Relaxed structures from a DFT study of a Si vacancy near the interface of nitrided SiO2 on Si(110)

They can include metastable forms and reference structures, such as a clean host or a free molecule. Learned potentials proposed many of the starting structures, and made any amorphous part.

A periodic cell (H4N8O68Si154, charge -2), relaxed in r2SCAN:
234
Lattice="10.8886 0 0 0 11.5491 0 -0.726 -0.4287 31.4864" pbc="T T T"
Si 1.314 7.777 0.561
Si 2.52 5.643 0.703
Si 7.722 1.773 0.896
Si 7.93 5.512 0.935
Si 6.635 7.491 0.949
Si 2.785 9.546 0.915
Si 6.514 11.335 0.95
Si 7.939 9.446 1.038
Si 1.213 11.353 1.032
Si 2.311 1.895 1.089
Si 1.043 3.872 1.097
Si 6.465 3.697 1.178
Si 10.746 7.606 2.639
Si 9.277 1.776 2.744
Si 3.785 5.707 2.779
Si 9.298 5.709 2.835
Si 10.566 3.752 2.946
Si 5.261 7.533 2.88
Si 3.918 9.472 2.939
Si 9.314 9.484 2.925
Si 5.183 11.422 2.897
Si 10.685 11.408 2.924
Si 3.749 1.772 2.965
Si 5.07 3.736 3.006
Si 7.921 1.798 4.724
Si 2.439 5.659 4.747
Si 1.082 7.575 4.711
Si 1.089 3.717 4.825
Si 6.552 3.737 4.825
Si 7.922 5.674 4.779
Si 6.549 7.565 4.833
Si 2.461 9.478 4.806
Si 7.92 9.481 4.829
Si 6.567 11.424 4.8
Si 2.44 1.783 4.893
Si 1.095 11.409 4.872
Si 9.247 1.794 6.7
Si 5.187 3.727 6.75
Si 10.616 3.719 6.741
Si 3.791 5.64 6.72
Si 9.255 5.643 6.72
Si 5.163 7.56 6.74
Si 10.62 7.565 6.697
Si 5.184 11.405 6.736
Si 3.829 1.792 6.78
Si 3.801 9.485 6.756
Si 9.244 9.479 6.762
Si 10.6 11.404 6.769
Si 7.877 1.783 8.648
Si 2.439 1.784 8.685
Si 1.077 3.709 8.662
Si 6.52 3.72 8.678
Si 2.441 5.634 8.692
Si 7.892 5.641 8.653
Si 6.504 7.547 8.676
Si 1.07 7.553 8.674
Si 2.429 9.481 8.694
Si 7.878 9.467 8.677
Si 1.073 11.412 8.688
Si 6.517 11.397 8.685
Si 3.777 1.775 10.612
Si 9.226 1.777 10.593
Si 5.123 3.707 10.579
Si 10.61 3.7 10.584
Si 9.242 5.624 10.587
Si 5.13 7.54 10.594
Si 3.765 9.458 10.646
Si 9.248 9.474 10.588
Si 5.12 11.392 10.606
Si 10.602 11.402 10.61
Si 3.749 5.63 10.686
Si 10.615 7.547 10.656
Si 1.084 -0.159 12.53
Si 6.466 -0.162 12.536
Si 2.426 1.768 12.546
Si 7.823 1.761 12.508
Si 1.074 3.71 12.509
Si 6.444 3.69 12.499
Si 7.812 5.603 12.461
Si 6.489 7.555 12.502
Si 7.828 9.485 12.451
Si 1.074 7.531 12.649
Si 2.438 9.459 12.627
Si 2.462 5.621 12.725
Si 9.182 9.521 14.343
Si -0.281 -0.179 14.441
Si 9.232 1.754 14.4
Si -0.314 3.668 14.384
Si 5.025 3.73 14.379
Si 9.158 5.557 14.368
Si 5.135 7.459 14.425
Si 5.144 -0.199 14.524
Si 3.8 1.721 14.467
Si 10.424 7.541 14.489
Si 3.795 9.386 14.591
Si 3.637 5.62 14.848
Si 1.351 3.852 15.996
Si 6.436 3.659 16.207
Si 6.638 7.624 16.231
Si 2.302 1.743 16.282
Si 7.914 1.837 16.336
Si 7.765 5.57 16.28
Si 7.932 9.575 16.312
Si 6.565 -0.088 16.445
Si 1.097 11.27 16.379
Si 2.52 9.371 16.642
Si -0.306 7.529 16.841
Si 9.523 5.673 17.773
Si 3.667 5.905 17.819
Si 0.029 3.8 17.884
Si 1.692 7.25 17.852
Si 4.943 3.849 17.977
Si 5.236 7.634 18.049
Si 9.494 9.372 18.061
Si 3.659 1.816 18.202
Si 9.416 1.944 18.162
Si -0.244 -0.066 18.297
Si 5.171 0.074 18.354
Si 4.017 9.574 18.398
O 1.058 4.099 19.193
O 6.032 4.157 19.227
H 8.61 2.07 19.413
O 9.448 6.141 19.366
O 8.72 8.888 19.443
O 3.52 5.792 19.513
O 5.948 7.411 19.522
N 1.133 7.24 19.631
O 0.693 0.198 19.651
O 3.152 9.168 19.776
O 5.729 0.636 19.862
N 3.153 1.41 19.908
Si -0.267 6.502 20.434
Si 1.643 1.072 20.628
Si 2.137 8.214 20.63
Si 4.62 1.376 20.827
Si 1.15 4.002 20.814
Si 5.961 4.075 20.844
Si 8.695 8.454 21.004
Si 3.589 5.729 21.102
Si 6.069 7.12 21.095
O 0.908 2.434 21.171
O 4.902 2.922 21.198
N -0.093 5.049 21.427
O 7.637 7.289 21.387
O 10.07 7.695 21.4
O 7.374 3.515 21.452
O 2.572 4.499 21.46
N 5.324 5.57 21.48
O 1.269 9.275 21.509
N 3.036 7.237 21.783
O 8.401 9.819 21.831
O 1.956 0.224 21.972
O 5.425 8.293 22.03
O 8.415 0.953 22.163
O 4.713 0.671 22.285
Si 7.917 2.466 22.583
Si 1.904 10.293 22.58
Si 4.024 8.214 22.826
Si 8.202 11.029 22.868
Si 10.081 4.67 22.955
O 3.354 9.684 22.993
O 9.246 3.251 23.122
O 9.05 5.809 23.493
O 6.717 11.053 23.547
Si 5.663 0.75 23.588
O 6.629 2.106 23.584
O 1.006 10.361 23.902
O 0.487 4.593 23.961
O 9.266 10.773 24.059
O 4.308 7.691 24.346
O 6.777 6.826 24.527
Si 8.214 6.139 24.843
O 4.636 0.629 24.865
Si -0.243 10.588 24.857
Si 5.381 6.989 25.326
Si 0.919 5.201 25.381
O 0.807 6.838 25.438
H 7.977 4.914 25.617
O -0.009 0.403 25.71
O 4.809 5.542 25.711
O 9.054 7.229 25.693
O 2.38 4.631 25.815
O -0.274 9.304 25.86
Si -0.381 7.717 26.166
Si 4.227 -0.083 26.264
O 5.001 10.071 26.334
O -0.239 4.716 26.418
Si 3.806 4.693 26.615
O 2.672 11.086 26.663
O 4.624 3.302 26.844
O 5.626 7.697 26.781
Si -0.446 0.788 27.213
O 8.955 0.158 27.401
O 4.771 0.82 27.484
O -0.457 2.367 27.485
Si 5.642 9.148 27.481
O 7.154 9.668 27.708
Si -0.212 3.927 27.811
O -0.287 7.466 27.766
Si 4.836 2.298 28.103
O 3.54 5.319 28.093
Si 1.933 10.734 28.087
O 0.639 0.134 28.233
O 1.51 9.191 28.365
Si 8.206 10.673 28.39
O 1.228 4.181 28.481
O 9.562 4.525 28.826
O 4.804 9.19 28.899
O 6.186 2.302 29.002
Si 0.697 7.901 28.969
O 9.358 9.755 29.048
O 3.613 2.675 29.077
Si 2.288 5.22 29.13
O 1.757 6.728 29.26
O 2.978 11.05 29.302
O 7.431 0.004 29.5
O 8.588 2.387 29.813
Si 7.236 1.535 30.008
Si 3.978 10.002 30.059
Si 9.105 3.857 30.231
H 2.653 0.961 30.521
N -0.105 8.044 30.507
Si 3.39 3.084 30.629
Si 9.658 9.344 30.578
N 2.613 4.637 30.712
O 8.033 4.803 30.992
O 4.953 10.884 30.994
O 3.072 9.086 31.055
N 2.564 1.721 31.188
O -0.515 3.578 31.167
H 5.027 7.107 31.231
O 8.257 8.922 31.245
O 4.832 3.322 31.297
O -0.605 10.666 31.289

A periodic cell (H4N8O68Si154, charge -2), relaxed in r2SCAN:
234
Lattice="10.8886 0 0 0 11.5491 0 -0.726 -0.4287 31.4864" pbc="T T T"
Si 1.307 7.776 0.546
Si 2.522 5.648 0.7
Si 7.724 1.769 0.878
Si 7.947 5.513 0.946
Si 6.654 7.493 0.947
Si 2.793 9.536 0.89
Si 6.514 11.332 0.931
Si 7.946 9.453 1.043
Si 1.226 11.351 1.001
Si 2.331 1.892 1.092
Si 1.059 3.865 1.1
Si 6.48 3.701 1.173
Si 10.758 7.619 2.621
Si 9.291 1.786 2.723
Si 3.802 5.719 2.765
Si 9.319 5.721 2.835
Si 10.582 3.76 2.944
Si 5.279 7.544 2.875
Si 3.933 9.481 2.911
Si 9.33 9.499 2.923
Si 5.197 11.433 2.882
Si 10.704 11.421 2.899
Si 3.767 1.781 2.966
Si 5.085 3.747 3
Si 7.946 1.821 4.706
Si 2.467 5.682 4.733
Si 1.108 7.596 4.677
Si 1.118 3.74 4.814
Si 6.574 3.758 4.817
Si 7.947 5.693 4.778
Si 6.575 7.586 4.829
Si 2.485 9.5 4.775
Si 7.945 9.505 4.831
Si 1.12 11.431 4.849
Si 6.593 11.447 4.78
Si 2.463 1.805 4.892
Si 9.285 1.831 6.676
Si 5.216 3.76 6.747
Si 10.658 3.753 6.731
Si 3.824 5.674 6.705
Si 9.293 5.673 6.713
Si 5.196 7.592 6.737
Si 10.654 7.598 6.653
Si 3.837 9.521 6.712
Si 5.215 11.443 6.715
Si 3.856 1.824 6.776
Si 9.28 9.511 6.762
Si 10.634 11.44 6.751
Si 7.918 1.833 8.618
Si 1.127 3.756 8.649
Si 7.933 5.681 8.647
Si 1.119 7.595 8.604
Si 2.475 9.528 8.64
Si 1.106 -0.095 8.673
Si 6.565 -0.102 8.652
Si 2.486 1.824 8.695
Si 6.558 3.766 8.675
Si 2.494 5.679 8.682
Si 6.547 7.587 8.675
Si 7.912 9.514 8.681
Si -0.239 7.61 10.548
Si 5.213 -0.1 10.593
Si 10.624 -0.093 10.598
Si 3.862 1.833 10.611
Si 9.266 1.851 10.562
Si -0.238 3.757 10.557
Si 5.188 3.784 10.597
Si 9.279 5.683 10.585
Si 5.188 7.581 10.605
Si 3.852 9.521 10.557
Si 9.266 9.512 10.61
Si 3.791 5.682 10.693
Si 1.148 3.776 12.449
Si 1.17 -0.092 12.473
Si 6.602 -0.09 12.515
Si 2.519 1.838 12.541
Si 7.875 1.884 12.482
Si 7.89 5.694 12.509
Si 1.144 7.588 12.457
Si 2.516 9.521 12.487
Si 7.894 9.485 12.546
Si 6.457 3.812 12.57
Si 6.465 7.572 12.587
Si 2.506 5.686 12.734
Si 9.301 1.815 14.347
Si -0.236 3.736 14.328
Si -0.221 -0.089 14.356
Si 9.332 5.684 14.384
Si -0.178 7.611 14.403
Si 9.349 9.533 14.412
Si 3.955 9.556 14.372
Si 5.304 -0.094 14.479
Si 3.923 1.815 14.469
Si 4.995 3.91 14.488
Si 5.055 7.478 14.534
Si 3.22 5.69 15.333
Si 1.417 3.951 15.964
Si 1.53 7.482 16.044
Si 6.614 3.708 16.156
Si 6.721 7.693 16.205
Si 2.517 9.604 16.199
Si 1.09 -0.088 16.305
Si 7.988 1.825 16.284
Si 2.412 1.858 16.277
Si 7.924 5.68 16.278
Si 8.126 9.551 16.408
Si 6.665 -0.131 16.469
Si 4.055 5.684 17.719
Si 0.047 3.874 17.862
Si 5.291 3.74 18.034
Si 9.53 5.733 17.965
Si 0.181 7.475 17.991
Si 5.266 7.64 17.963
Si 9.484 1.983 18.078
Si 3.803 9.443 18.148
Si 3.768 1.825 18.191
Si 5.111 -0.059 18.302
Si -0.215 -0.025 18.281
Si 9.617 9.38 18.276
O 0.999 4.002 19.223
O 3.259 5.844 19.212
H 8.726 2.221 19.345
O 6.392 3.979 19.282
O 2.782 9.008 19.399
O 5.894 7.634 19.489
O 0.747 0.249 19.599
O 9.168 5.927 19.599
N 0.729 7.121 19.681
O 8.768 8.975 19.653
O 5.659 0.421 19.853
N 3.194 1.442 19.878
Si 1.901 8.125 20.447
Si 1.698 1.069 20.602
Si 10.364 6.355 20.636
Si 4.647 1.311 20.802
Si 1.101 3.94 20.832
Si 3.497 5.722 20.817
Si 6.034 4.055 20.856
Si 5.963 7.165 21.016
O 5.002 2.857 21.127
O 0.949 2.379 21.241
N 5.226 5.574 21.213
Si 8.62 8.443 21.174
O 2.568 4.48 21.306
O 7.5 7.299 21.421
O 1.139 9.246 21.361
N -0.162 4.906 21.535
N 2.916 7.2 21.549
O 9.903 7.561 21.641
O 7.364 3.606 21.696
O 2.014 0.137 21.884
O 5.263 8.277 21.979
O 8.325 9.764 22.056
O 4.686 0.668 22.289
O 8.27 0.917 22.256
Si 1.759 10.225 22.476
Si 7.845 2.438 22.735
Si 3.847 8.107 22.724
O 3.135 9.536 22.993
Si 8.075 11.017 23.021
Si 10.044 4.523 23.077
O 9.229 3.105 23.297
Si 5.555 0.754 23.646
O 9 5.663 23.581
O 6.535 2.095 23.704
O 0.756 10.388 23.711
O 6.578 11.035 23.663
O 0.484 4.497 24.029
O 4.184 7.521 24.219
O 9.1 10.836 24.256
O 6.729 6.81 24.477
O 4.475 0.665 24.873
Si 8.156 6.135 24.881
Si -0.319 10.601 24.86
Si 5.309 6.958 25.244
Si 0.908 5.181 25.416
O 0.777 6.816 25.411
O 9.024 7.272 25.64
O 0.025 0.387 25.722
O 4.809 5.506 25.707
O 2.371 4.627 25.846
H 7.886 4.993 25.763
O -0.242 9.296 25.831
Si -0.401 7.713 26.135
Si 4.151 -0.075 26.277
O 4.965 10.101 26.288
O -0.255 4.734 26.459
Si 3.806 4.677 26.626
O 5.542 7.724 26.675
O 2.616 11.063 26.685
O 4.617 3.283 26.846
Si -0.456 0.776 27.213
O 8.946 0.133 27.373
Si 5.602 9.154 27.417
O 4.723 0.806 27.5
O -0.477 2.357 27.476
O -0.32 7.461 27.736
O 7.122 9.656 27.661
Si -0.215 3.908 27.831
Si 4.825 2.286 28.108
O 3.545 5.309 28.102
Si 1.891 10.719 28.114
O 0.603 0.126 28.264
O 1.475 9.175 28.373
Si 8.182 10.651 28.357
O 1.237 4.135 28.484
O 4.775 9.189 28.844
O 9.573 4.516 28.851
O 6.183 2.284 28.988
Si 0.661 7.876 28.951
O 9.325 9.729 29.026
O 3.615 2.681 29.087
Si 2.282 5.199 29.125
O 1.716 6.696 29.226
O 2.948 11.036 29.317
O 7.42 -0.01 29.471
O 8.586 2.375 29.803
Si 7.235 1.518 29.993
Si 3.974 9.983 30.036
Si 9.11 3.836 30.246
H 2.686 0.967 30.534
N -0.127 8.027 30.491
Si 3.407 3.095 30.639
Si 9.651 9.343 30.559
N 2.613 4.639 30.712
O 8.047 4.79 31.006
O 3.082 9.053 31.031
O 4.962 10.854 30.968
N 2.607 1.723 31.209
O -0.509 3.538 31.174
H 5.051 7.108 31.226
O 8.258 8.938 31.248
O -0.586 10.664 31.25
O 4.854 3.358 31.288

A periodic cell (H4N8O68Si154, charge -1, net moment 1 μB), relaxed in r2SCAN:
234
Lattice="10.8886 0 0 0 11.5491 0 -0.726 -0.4287 31.4864" pbc="T T T"
Si 1.313 7.775 0.543
Si 2.525 5.646 0.699
Si 7.731 1.767 0.877
Si 7.952 5.509 0.947
Si 6.659 7.489 0.949
Si 2.8 9.534 0.888
Si 6.521 11.33 0.93
Si 7.95 9.449 1.044
Si 1.233 11.349 1
Si 2.337 1.89 1.089
Si 1.065 3.863 1.099
Si 6.487 3.698 1.174
Si 10.766 7.615 2.62
Si 9.299 1.781 2.72
Si 3.809 5.714 2.769
Si 9.328 5.716 2.836
Si 10.589 3.755 2.945
Si 5.285 7.539 2.877
Si 3.941 9.476 2.91
Si 9.338 9.493 2.923
Si 5.204 11.428 2.883
Si 10.71 11.416 2.899
Si 3.774 1.776 2.965
Si 5.091 3.741 3
Si 7.954 1.814 4.702
Si 2.472 5.676 4.737
Si 1.116 7.591 4.676
Si 1.126 3.733 4.813
Si 6.583 3.751 4.813
Si 7.954 5.687 4.777
Si 6.583 7.58 4.829
Si 2.493 9.494 4.772
Si 7.952 9.498 4.83
Si 1.127 11.424 4.847
Si 6.602 11.441 4.779
Si 2.47 1.797 4.89
Si 9.293 1.823 6.671
Si 10.663 3.745 6.728
Si 5.224 3.751 6.741
Si 3.835 5.666 6.709
Si 9.301 5.667 6.71
Si 5.202 7.586 6.737
Si 10.661 7.59 6.651
Si 3.845 9.515 6.709
Si 5.226 11.434 6.713
Si 10.64 11.432 6.747
Si 3.866 1.815 6.772
Si 9.288 9.503 6.761
Si 7.927 1.824 8.611
Si 1.135 3.746 8.645
Si 7.94 5.675 8.643
Si 1.127 7.589 8.601
Si 2.481 9.523 8.635
Si 1.11 -0.102 8.669
Si 6.577 -0.113 8.652
Si 2.494 1.814 8.689
Si 6.57 3.757 8.663
Si 2.495 5.67 8.685
Si 6.554 7.579 8.673
Si 7.925 9.501 8.683
Si -0.234 3.752 10.546
Si -0.222 7.594 10.549
Si 5.221 -0.111 10.59
Si 10.627 -0.102 10.593
Si 3.867 1.822 10.604
Si 9.271 1.843 10.555
Si 5.199 3.768 10.58
Si 9.285 5.678 10.582
Si 5.196 7.581 10.604
Si 3.854 9.516 10.553
Si 9.278 9.501 10.615
Si 3.814 5.672 10.688
Si 1.162 -0.103 12.471
Si 6.607 -0.098 12.513
Si 2.517 1.816 12.53
Si 7.882 1.87 12.475
Si 1.132 3.741 12.455
Si 6.475 3.807 12.543
Si 7.898 5.694 12.506
Si 1.155 7.587 12.474
Si 2.523 9.52 12.487
Si 7.907 9.476 12.549
Si 6.473 7.572 12.582
Si 2.486 5.65 12.713
Si 9.287 1.808 14.349
Si -0.25 3.725 14.331
Si -0.223 -0.093 14.358
Si 5.015 3.863 14.445
Si 9.327 5.678 14.389
Si -0.17 7.595 14.411
Si 9.355 9.528 14.421
Si 3.957 9.563 14.37
Si 5.316 -0.094 14.478
Si 3.902 1.798 14.463
Si 5.063 7.49 14.527
Si 3.18 5.689 15.28
Si 1.405 3.946 15.958
Si 1.527 7.501 16.073
Si 6.598 3.731 16.153
Si 6.715 7.699 16.206
Si 2.533 9.613 16.206
Si 1.079 -0.092 16.305
Si 7.97 1.832 16.282
Si 2.403 1.852 16.279
Si 7.923 5.691 16.285
Si 8.125 9.554 16.411
Si 6.658 -0.127 16.473
Si 4.034 5.71 17.728
Si 0.046 3.884 17.868
Si 5.258 3.737 18.022
Si 9.523 5.737 17.976
Si 0.176 7.476 18.014
Si 5.257 7.667 17.96
Si 9.473 1.996 18.071
Si 3.749 1.821 18.198
Si 3.797 9.462 18.169
Si -0.226 -0.02 18.283
Si 5.112 -0.048 18.312
Si 9.605 9.387 18.285
O 0.996 4.011 19.224
O 3.269 5.847 19.221
H 8.726 2.235 19.344
O 6.343 4.021 19.268
O 2.77 9.01 19.402
O 5.89 7.597 19.475
O 0.734 0.266 19.593
O 9.161 5.931 19.604
N 0.723 7.123 19.692
O 8.761 8.975 19.654
O 5.657 0.437 19.854
N 3.184 1.437 19.876
Si 1.891 8.133 20.462
Si 1.685 1.075 20.607
Si 10.353 6.359 20.65
Si 4.637 1.317 20.808
Si 1.091 3.948 20.839
Si 3.489 5.73 20.838
Si 6.017 4.064 20.856
Si 5.955 7.169 21.018
O 4.981 2.868 21.112
O 0.939 2.387 21.239
N 5.215 5.582 21.23
Si 8.612 8.452 21.184
O 2.56 4.486 21.307
O 7.491 7.309 21.418
O 1.127 9.257 21.363
N -0.172 4.911 21.539
N 2.907 7.208 21.557
O 9.895 7.569 21.645
O 7.354 3.6 21.669
O 2.001 0.142 21.882
O 5.248 8.296 21.953
O 8.319 9.775 22.055
O 8.264 0.924 22.249
O 4.675 0.676 22.291
Si 1.748 10.233 22.485
Si 7.835 2.444 22.728
Si 3.845 8.122 22.728
O 3.129 9.548 22.988
Si 8.071 11.028 23.025
Si 10.036 4.529 23.088
O 9.215 3.115 23.288
O 8.994 5.672 23.581
Si 5.547 0.762 23.65
O 6.522 2.107 23.691
O 0.746 10.393 23.715
O 6.571 11.044 23.658
O 0.48 4.499 24.029
O 4.192 7.535 24.213
O 9.095 10.849 24.257
O 6.728 6.818 24.475
O 4.469 0.67 24.874
Si 8.151 6.139 24.887
Si -0.327 10.606 24.869
Si 5.31 6.964 25.246
Si 0.907 5.183 25.419
O 0.773 6.819 25.407
O 0.025 0.39 25.728
O 4.802 5.513 25.698
O 9.021 7.27 25.65
O 2.37 4.629 25.844
H 7.877 4.99 25.759
O -0.252 9.297 25.832
Si -0.402 7.713 26.14
Si 4.151 -0.071 26.281
O 4.973 10.11 26.288
O -0.256 4.735 26.46
Si 3.807 4.682 26.625
O 5.54 7.729 26.675
O 2.618 11.062 26.689
O 4.622 3.291 26.845
Si -0.454 0.78 27.22
O 8.949 0.135 27.377
Si 5.606 9.16 27.418
O 4.723 0.813 27.5
O -0.474 2.361 27.481
O -0.312 7.46 27.739
O 7.128 9.654 27.662
Si -0.212 3.912 27.834
Si 4.829 2.293 28.107
O 3.547 5.316 28.1
Si 1.893 10.722 28.119
O 0.606 0.13 28.269
O 1.478 9.178 28.378
Si 8.185 10.651 28.359
O 1.241 4.142 28.485
O 4.779 9.195 28.844
O 9.578 4.52 28.856
O 6.187 2.288 28.989
Si 0.667 7.877 28.954
O 9.328 9.73 29.03
O 3.619 2.688 29.087
Si 2.287 5.204 29.127
O 1.723 6.7 29.236
O 2.951 11.039 29.322
O 7.421 -0.011 29.472
O 8.59 2.375 29.803
Si 7.239 1.519 29.988
Si 3.978 9.986 30.037
Si 9.114 3.836 30.247
H 2.692 0.968 30.532
N -0.123 8.027 30.495
Si 3.412 3.096 30.639
Si 9.655 9.342 30.561
N 2.618 4.641 30.715
O 8.051 4.788 31.01
O 3.091 9.053 31.034
O 4.966 10.855 30.972
N 2.613 1.722 31.208
O -0.509 3.535 31.179
H 5.05 7.102 31.232
O 4.858 3.356 31.293
O 8.263 8.934 31.253
O -0.583 10.662 31.256

A periodic cell (H4N8O68Si154, charge -1, net moment 1 μB), relaxed in r2SCAN:
234
Lattice="10.8886 0 0 0 11.5491 0 -0.726 -0.4287 31.4864" pbc="T T T"
Si 1.31 7.773 0.555
Si 2.516 5.639 0.696
Si 7.719 1.77 0.894
Si 7.92 5.508 0.93
Si 6.626 7.487 0.943
Si 2.779 9.543 0.912
Si 6.512 11.333 0.947
Si 7.932 9.44 1.031
Si 1.206 11.348 1.027
Si 2.302 1.891 1.079
Si 1.038 3.87 1.09
Si 6.459 3.691 1.174
Si 10.739 7.598 2.631
Si 9.272 1.767 2.738
Si 3.781 5.699 2.769
Si 9.291 5.702 2.828
Si 10.558 3.744 2.937
Si 5.254 7.526 2.876
Si 3.913 9.464 2.935
Si 9.307 9.475 2.919
Si 5.177 11.414 2.892
Si 10.678 11.399 2.918
Si 3.742 1.763 2.956
Si 5.062 3.727 3
Si 7.915 1.785 4.715
Si 2.431 5.648 4.729
Si 1.076 7.564 4.7
Si 1.084 3.705 4.812
Si 6.547 3.724 4.815
Si 7.916 5.661 4.771
Si 6.544 7.553 4.828
Si 2.455 9.466 4.799
Si 7.913 9.47 4.821
Si 6.561 11.412 4.793
Si 2.432 1.771 4.882
Si 1.09 11.396 4.864
Si 9.242 1.777 6.687
Si 5.179 3.71 6.737
Si 10.608 3.703 6.724
Si 3.787 5.625 6.694
Si 9.251 5.629 6.711
Si 5.155 7.546 6.732
Si 10.615 7.552 6.685
Si 3.795 9.47 6.747
Si 5.176 11.39 6.726
Si 3.82 1.775 6.769
Si 9.24 9.464 6.753
Si 10.595 11.389 6.76
Si 7.869 1.761 8.63
Si 1.069 3.688 8.642
Si 7.885 5.625 8.641
Si 2.429 1.762 8.674
Si 6.518 3.7 8.661
Si 2.432 5.615 8.653
Si 1.066 7.538 8.659
Si 6.5 7.533 8.667
Si 2.428 9.464 8.688
Si 7.872 9.45 8.666
Si 1.063 11.388 8.682
Si 6.51 11.377 8.672
Si 10.586 3.673 10.549
Si 9.218 1.746 10.572
Si 3.776 1.754 10.595
Si 5.126 3.684 10.562
Si 3.758 5.611 10.622
Si 9.232 5.608 10.575
Si 5.128 7.525 10.589
Si 10.607 7.529 10.637
Si 3.767 9.447 10.643
Si 9.225 9.442 10.589
Si 5.127 11.378 10.602
Si 10.588 11.37 10.605
Si 2.425 1.741 12.525
Si 7.845 1.741 12.505
Si 1.064 3.677 12.451
Si 6.463 3.664 12.475
Si 7.811 5.587 12.458
Si 6.447 7.511 12.53
Si 7.807 9.447 12.466
Si 1.075 11.369 12.522
Si 6.47 11.366 12.54
Si 2.43 5.593 12.607
Si 1.065 7.521 12.627
Si 2.436 9.443 12.623
Si -0.29 3.695 14.348
Si 9.178 9.516 14.345
Si -0.279 -0.182 14.44
Si 3.812 1.674 14.44
Si 9.255 1.764 14.404
Si 5.051 3.664 14.353
Si 9.162 5.568 14.364
Si 5.073 7.41 14.473
Si 10.435 7.545 14.485
Si 5.156 11.312 14.529
Si 3.769 9.364 14.606
Si 3.578 5.49 14.693
Si 1.398 3.859 15.962
Si 6.431 3.662 16.212
Si 6.626 7.599 16.245
Si 2.354 1.747 16.277
Si 7.924 1.848 16.337
Si 7.779 5.561 16.282
Si 7.921 9.562 16.31
Si 1.091 11.299 16.384
Si 6.576 -0.087 16.451
Si 2.526 9.409 16.672
Si -0.303 7.558 16.841
Si 9.538 5.703 17.776
Si 0.093 3.867 17.883
Si 3.66 5.922 17.942
Si 1.679 7.285 17.882
Si 4.951 3.86 17.998
Si 9.464 1.992 18.131
Si 5.253 7.646 18.082
Si 9.483 9.39 18.066
Si 3.676 1.826 18.22
Si -0.243 -0.043 18.306
Si 5.193 0.087 18.369
Si 4.033 9.59 18.427
O 1.101 4.142 19.202
O 6.029 4.194 19.243
H 8.705 2.209 19.397
O 9.46 6.157 19.369
O 8.723 8.897 19.447
O 3.515 5.822 19.593
N 1.142 7.265 19.649
O 5.951 7.414 19.553
O 0.702 0.208 19.651
O 3.173 9.163 19.797
O 5.745 0.659 19.871
N 3.162 1.414 19.911
Si -0.264 6.519 20.449
Si 1.649 1.084 20.633
Si 2.149 8.228 20.663
Si 4.628 1.389 20.84
Si 1.161 4.024 20.833
Si 5.965 4.091 20.865
Si 8.698 8.475 21.016
Si 6.075 7.135 21.132
O 0.911 2.451 21.152
O 4.895 2.942 21.195
Si 3.594 5.743 21.184
N -0.09 5.064 21.43
O 7.645 7.307 21.402
O 10.076 7.717 21.404
O 7.375 3.518 21.454
O 2.575 4.507 21.507
N 5.332 5.583 21.519
O 1.28 9.301 21.52
N 3.033 7.256 21.83
O 8.402 9.843 21.826
O 1.961 0.245 21.977
O 5.424 8.311 22.052
O 8.421 0.966 22.17
O 4.72 0.685 22.292
Si 7.921 2.476 22.595
Si 1.909 10.318 22.599
Si 4.029 8.241 22.865
Si 8.207 11.043 22.879
Si 10.082 4.685 22.967
O 3.362 9.713 23.009
O 9.25 3.265 23.122
O 9.049 5.823 23.492
Si 5.666 0.759 23.604
O 6.631 2.117 23.59
O 6.72 11.064 23.551
O 1.009 10.386 23.912
O 0.493 4.606 23.958
O 9.271 10.775 24.062
O 4.314 7.714 24.375
O 6.777 6.834 24.533
Si 8.216 6.151 24.849
O 4.636 0.63 24.871
Si -0.242 10.599 24.871
Si 5.388 6.994 25.346
Si 0.924 5.208 25.386
O 0.811 6.845 25.437
H 7.983 4.922 25.619
O -0.015 0.416 25.718
O 4.809 5.545 25.711
O 9.059 7.242 25.692
O 2.383 4.634 25.814
O -0.266 9.311 25.864
Si -0.374 7.723 26.169
Si 4.223 -0.084 26.272
O 4.99 10.065 26.337
O -0.241 4.721 26.412
Si 3.809 4.694 26.617
O 2.667 11.094 26.667
O 4.626 3.302 26.842
O 5.635 7.696 26.799
Si -0.449 0.799 27.223
O 8.953 0.166 27.407
O 4.775 0.819 27.487
O -0.459 2.378 27.491
Si 5.64 9.152 27.489
O 7.15 9.68 27.704
Si -0.217 3.938 27.811
O -0.281 7.464 27.767
Si 4.836 2.299 28.102
O 3.542 5.322 28.093
Si 1.929 10.741 28.091
O 0.635 0.141 28.24
O 1.506 9.198 28.369
Si 8.205 10.678 28.392
O 1.223 4.196 28.478
O 9.554 4.535 28.823
O 4.804 9.193 28.906
O 6.184 2.304 29.005
Si 0.7 7.903 28.971
O 9.354 9.753 29.045
O 3.609 2.675 29.072
Si 2.29 5.227 29.129
O 1.766 6.737 29.267
O 2.975 11.055 29.305
O 7.432 0.004 29.508
O 8.588 2.39 29.813
Si 7.236 1.537 30.007
Si 3.974 10.005 30.061
Si 9.099 3.863 30.226
H 2.649 0.957 30.516
N -0.109 8.041 30.506
Si 3.384 3.081 30.624
Si 9.651 9.339 30.574
N 2.611 4.636 30.71
O 8.023 4.803 30.99
O 4.946 10.888 30.997
O 3.069 9.088 31.058
N 2.554 1.719 31.181
O -0.52 3.589 31.163
H 5.011 7.101 31.231
O 8.251 8.913 31.243
O 4.825 3.313 31.296
O -0.615 10.66 31.29
